the reaction Rh(CH2CHCH2)* + H* → Rh* + CH3CHCH2* on Rh(111) was studied in harmonic transition-state theory on r²SCAN+rVV10//rev-vdW-DF2 (remark: the same calculation in rev-vdW-DF2 missed its lab check on barriers; the saddle is only one stage's, and another may be higher; DFT didn't follow the whole path; the slab's lower magnetic state isn't used), where its 200 °C forward rate constant per site at unit coverages, log10(k/s⁻¹) equals 3.7, its 300 °C forward rate constant per site at unit coverages, log10(k/s⁻¹) equals 5.2, its 400 °C forward rate constant per site at unit coverages, log10(k/s⁻¹) equals 6.3 and its log10 of the reverse rate coefficient in s⁻¹ per surface site at 300 °C, for unit coverages of the reacting species equals 11.0.